barium borophosphate (BaBPO₅) [P3₁21], (101̄0) face, top layer a half-occupied layer of O, then a half-occupied layer of O and BaP by r2SCAN => height of occupied surface states above the valence-band maximum (VBM) 0.45 eV, unoccupied surface-state position below the conduction band edge 0.38 eV, direction-averaged surface stress (tensile positive) 1.0 N/m
BaRh₂GaGe(101) surface [I4mm], top layer a half-occupied layer of Ba, then Rh and Ga and, on the other side, top layer a half-occupied layer of Ba, then Rh and Ge by r2SCAN => mean specific surface energy 1.34 J m-2, average isotropic surface stress (positive = tensile) 0.8 N/m
yttrium trinitrate (Y(NO₃)₃) [P2₁/c], (101) face, top layer a half-occupied layer of O, then a half-occupied layer of N₂O₄, YO, a half-occupied layer of O and NO, from the bulk band edges by r2SCAN+rVV10 => E_vac − E_CBM 4.49 eV
BaYCuTe₃(011) surface [Cmcm], top layer Cu, then Te, from the bulk band edges by HSE06 => ionization potential 5.34 eV
Hf₇TiO₁₆(011̄) surface [P1̄], top layer 2 O, then 2 O and HfTiO₂ by r2SCAN => specific surface energy 1.57 J m-2
Cu3Au-type MnNi₃(111) surface, top layer MnNi₃, then MnNi₃ by r2SCAN => specific surface energy 2.19 J m-2
SrAu₂S₂ [I4₁/amd], V_S defect by r2SCAN+rVV10 with HSE06 band edges => ZPL (h⁺ capture at q = -2) 1.82 eV, structural relaxation energy after a defect of charge -2 captures a hole 0.46 eV, vertical emission energy for radiative hole capture by the -2 state 1.36 eV, emission FWHM at 300 K for hole capture in charge state -2 0.37 eV
Ca₄Mn₂O₇(201) surface [Cmce], top layer CaO, then 2 O, Ca, Mn and O by r2SCAN+U => site-projected magnetic moment of the outermost Mn atoms 3.11 μ_B
hexagonal lanthanum sesquioxide [P3̄m1], Hᵢ-N_O complex by HSE06 (remark: N_O–H_i(+5) may not be converged; the host may rearrange around N_O–H_i(+2)) => (+2/+5) CTL above the VBM 1.53 eV, (+2/+5) CTL below the CBM 3.78 eV
cubic yttrium sesquioxide [Ia3̄], V_Y-Zr_Y complex by HSE06 => association energy (energy released on pairing) for E_F at midgap 1.07 eV, association energy (energy released on pairing) for E_F at the CBM 0.19 eV, association energy (energy released on pairing) for neutral defects 3.61 eV
SrLa₂Ta₂N₆(103) surface [I4/mmm], top layer N, then La and N, from the bulk band edges by HSE06 => ionization potential 3.42 eV
InMo6S8 [R-3], (10-11) surface, ending in S over MoS and, on the other side, ending in In over S by r2SCAN => mean specific surface energy 0.41 J m-2, average isotropic surface stress (positive = tensile) -0.5 N/m